Computed values

Q: What does r2SCAN give for Mn6S4SeTe (space group Cm) (+1.5% uniaxial strain along [001]) (remark: not the ground state)?
A: The V/N is 24.6 Å3/atom.